Experiment gives PbSe (Fm-3m) an electron affinity of 4.2 eV. At the WC level, the (110) surface of rock-salt PbSe (Fm-3m) (11.0 Å film) shows an electron affinity of 4.28 eV.
At the DFT-PBEsol level, the (11-20) surface of HgZnS2 (P3m1) (3.9 Å film) shows an electron affinity of 3.88 eV.
According to DFT (LDA), an isolated sheet of InS (P63/mmc) (4L) has an electron affinity of 5.12 eV.
At the DFT (LDA) level, the (010) surface of YSc2N3 (Immm) (6.9 Å film) shows an electron affinity of 3.31 eV.
At the PBEsol+D3(BJ) level, an isolated sheet of BiSbTe3 (R3m) (2L) shows an electron affinity of 4.47 eV.
According to HSE06@PBE, the (110) surface of α-CsCl (Pm-3m) (17.3 Å film) has an electron affinity of 0.76 eV.
At the DFT-HSE06 level, the CuAgI2(11-20) surface (P3m1) (film thickness 10.8 Å) shows an electron affinity of 3.18 eV.
According to DFT-PBE, a film with its surfaces parallel to the (11-20) planes of CuLaO2 (approximately 8 Å thick, with Al on the outermost La sites) has an electron affinity of 3.23 eV.
At the PBEsol+D3(BJ) level, the (11-20) surface of CdZnSe2 (R3m) (6.2 Å film) shows an electron affinity of 3.72 eV.
At the HSE06@PBE level, the ZnCdTe2(110) surface (I-42d) (film thickness 6.7 Å) shows an electron affinity of 3.40 eV.
Experimentally, SiO2 (phase not stated) has an electron affinity of 0.9 eV. At the DFT-PBE level, the (001) surface of α-cristobalite SiO2 (P43212) (8.8 Å film) shows an electron affinity of 4.35 eV.
According to revPBE+D3, an isolated sheet of ZnGeBr6 (R3) (2L) (remark: doubtful: the reference from which the result counts may be unsound) has an electron affinity of 5.51 eV.